indium hafnium oxide (In4HfO8) (C2/m)
functional: DFT (LDA)
cell volume per atom: 14.4 Å^3/atom

Ga4B2As3Sb3 (P3m1)
functional: DFT-PBEsol
remark: without LO-TO splitting
highest-frequency Γ mode without LO–TO splitting: 591 cm⁻¹

VGeP (P4/nmm)
functional: hybrid DFT (HSE06)
compression modulus: 168 GPa

Pd-Ni-Sn compound Pd2Ni3Sn2 (R-3m)
functional: r2SCAN+rVV10
cell volume per atom: 14.4 Å^3/atom

Ga2In5Sb3As4 (R3m)
functional: DFT (r2SCAN)
unit-cell edge length a: 4.371 Å
lattice parameter c: 75.20 Å
ρ: 5.520 g/cm³
average nearest-neighbor distance: 2.634 Å

Ta-Ni-Pt compound Ta6NiPt (Pm-3)
functional: hybrid DFT (HSE06)
cell volume per atom: 16.7 Å^3/atom

Cu2HgBr2I2 (P1)
functional: HSE03+SOC
softest optical mode frequency at q = 0 (negative if unstable): 33.20 cm⁻¹

Ge3Sn (R-3m)
functional: LAK
DOS within ~0.2 eV of E_F: 0.025 states/eV per atom

Ga5P3AsSb (R3m)
functional: DFT-PBEsol
G_H: 41.32 GPa
Hill-averaged Young's modulus: 103.9 GPa
C11: 130.4 GPa
C12: 45.80 GPa
C13: 35.38 GPa
C33: 146.7 GPa

Hf2TaSe4Te2 (P3m1), -1% uniaxial strain along [1-100]
functional: rVV10
softest optical mode frequency at q = 0 (negative if unstable): 17.88 cm⁻¹

Co-Rh-In compound CoRh2In (Fm-3m)
functional: MACE-MPA-0 (machine-learned potential)
longitudinal wave speed c_L in a polycrystal: 4.630 km/s
v_t (polycrystal): 1.880 km/s
Debye temperature (elastic): 256.7 K

BaNb2O6 (barium metaniobate) (C2/m), uniaxially strained by -2.4% along [001]
functional: DFT-PBEsol
remark: without LO-TO splitting
highest-frequency Γ mode without LO–TO splitting: 840 cm⁻¹

YPdAg4 (F-43m)
functional: hybrid DFT (HSE06)
DOS within ~0.2 eV of E_F: 0.591 states/eV per atom

In2AlBAs4 (Amm2), +0.75% biaxial strain in the (001) plane
functional: r2SCAN+rVV10
ΔE vs. the undeformed cell: 0.856 meV/atom
mean biaxial stress (tension positive): 0.795 GPa

sodium silver aluminum sulfide (NaAgAl2S4) (I-4), +1% isotropic strain within the (001) plane
functional: r2SCAN+D3(BJ)
theoretical smallest direct gap: 3.215 eV

B20 nickel monosilicide (P213), -3% isotropic strain within the (001) plane
functional: DFT (LDA)
softest optical mode frequency at q = 0 (negative if unstable): 86.55 cm⁻¹

Mg-Nb-Ag compound Mg2NbAg3 (P4/mmm)
functional: AM05
DOS within ~0.2 eV of E_F: 0.484 states/eV per atom

Sc3HfZr2Ni6 (C2/m), +2% biaxial strain in the (001) plane
functional: PBEsol+DMFT
theoretical energy gap: 0.00 eV

francium lead fluoride (FrPb2F5) (I4/mmm)
functional: DFT-PBEsol
cell volume per atom: 19.8 Å^3/atom

chalcopyrite zinc germanium dinitride
functional: DFT-PBEsol
ε_s: 10.6

LuYPSbO8 (I-4m2)
functional: HISS
theoretical smallest direct gap: 5.816 eV

SrAl2C2 (P-3m1)
functional: WC
theoretical smallest direct gap: 1.281 eV

Ga2Al3P3Sb2 (R3m)
functional: DFT (r2SCAN)
theoretical smallest direct gap: 0.164 eV

MoMgSrBaO6 (F-43m), external pressure of 15 GPa
functional: DFT (r2SCAN)
cell volume per atom: 11.7 Å^3/atom

ZrV2C2 (R-3m)
functional: r2SCAN+SOC
DOS within ~0.2 eV of E_F: 0.386 states/eV per atom

MgHg4Se2Te3 (I-4m2)
functional: PET-MAD-S 1.6 (machine-learned potential)
remark: without LO-TO splitting
highest-frequency Γ mode without LO–TO splitting: 272 cm⁻¹

Ga2In2TeSe5 (Cm)
functional: rVV10
remark: doubtful: the gap is so narrow that the bands may be inverted
m_e*: 0.06 m0

magnesium nickel phosphide (MgNiP) (P63/mmc)
functional: DFT (r2SCAN)
DOS within ~0.2 eV of E_F: 0.524 states/eV per atom

Cd2Hg2S3Se (P3m1)
functional: PET-OMat-S (machine-learned potential)
remark: without LO-TO splitting
highest-frequency Γ mode without LO–TO splitting: 269 cm⁻¹

Zr-In-Al compound Zr2InAl (P4/mmm), +1% isotropic strain within the (100) plane
functional: hybrid DFT (HSE06)
cell volume per atom: 20.8 Å^3/atom

H3BOF4 (P-1), at 4.5 GPa
functional: r2SCAN+D3(BJ)
remark: without LO-TO splitting
highest-frequency Γ mode without LO–TO splitting: 3300 cm⁻¹

PdMn7 (Fm-3m), -3% biaxial strain in the (001) plane
functional: SevenNet-l3i5 (machine-learned potential)
cell volume per atom: 11.0 Å^3/atom